Simulation summary

According to HSEsol, KLaHf2O6 in Fm-3m (lattice fixed to that of KLaTi2O6) has a calculated E_g of 4.86 eV.
According to DFT (PBEsol), GaAl11 in Amm2 (+1.12% shear strain between [010] and [001]) has a calculated E_g of 0.00 eV.
In experiments on unstrained GeS (orthorhombic, Pnma), the band gap is 1.8 eV. At the HSE06@PBE level, alpha-GeS (+3.6% biaxial strain in (100), no Poisson relaxation) shows a calculated E_g of 2.01 eV.
At the DFT (PBE) level, LaLuAl2O6 in R32 (+2.4% biaxial strain in (0001), no Poisson relaxation) shows a calculated E_g of 4.69 eV.
At the DFT (PBEsol) level, PdAg2ZnAl4 in Amm2 (-0.8% biaxial strain in the (010) plane) shows a calculated E_g of 0.00 eV.
At the rSCAN level, HfTi3Si4 in Pm (biaxial ε_∥ = -1%, (001) plane) shows a calculated E_g of 0.00 eV.
At the AM05 level, Al6P5As in P3m1 shows a calculated E_g of 1.22 eV.
At the HSE06 hybrid DFT level, Sb2FeGaO6 in R3 shows a calculated E_g of 2.77 eV.
According to HSE03, BiSb in R3m (remark: doubtful: the gap is so narrow that the bands may be crossed or inverted) has a calculated E_g of 0.05 eV.
At the optB88-vdW level, Ti3AlGe2 in P63/mmc shows a calculated E_g of 0.00 eV.
At the HSE06@PBE level, SnGe2SiO8 in C2 shows a calculated E_g of 4.62 eV.
Experimentally, SrHfO3 (Pm-3m) has a band gap of 6.1 eV (cubic perovskite). According to DFT (PBE), cubic SrHfO3 has a calculated E_g of 3.73 eV.